First-principles data

With DFT-PBEsol, we obtain for trigonal RbK₂Nb₃O₉ in No. 156 a polycrystalline shear modulus in the Voigt-Reuss-Hill approximation of 43.32 GPa, a Hill Young's modulus E_H of 116.3 GPa, a maximum phonon frequency at Γ (simulation cell) of 860.4 cm⁻¹, an E_mix (ref. KNbO₃ and RbNbO₃, both R3m) of 1.682 meV per atom, a VRH Poisson's ratio of 0.343 and a longitudinal sound speed in the polycrystalline material of 6.027 km s⁻¹.

Calculations on tetragonal Sc₂CuGa in No. 123 with rev-vdW-DF2 (remark: doubtful) yield a Fermi-surface average of v_F of 2.787 10⁵ m/s.